Simulation summary

compound	symmetry	functional	specific surface energy [J m-2]
NiAs-type MnSb(11-23) slab	P63/mmc	DFT (r2SCAN)	0.79
C49-TiSi2(101) slab	-	DFT (r2SCAN)	1.72
W2Mn3Si(0001) slab	P63/mmc	DFT (r2SCAN)	3.10
Ga4GeSb2Se(101) slab	I-42m	r2SCAN+rVV10	0.74
Li2B2S5(011) slab	Cmcm	r2SCAN+rVV10	0.23
BaGdZn2Ge2(0001) slab	P63/mmc	DFT (r2SCAN)	0.89
MnFeB(20-1) slab	C2/m	DFT (r2SCAN)	2.44
MnNi2(201) slab	Cmmm	DFT (r2SCAN)	2.30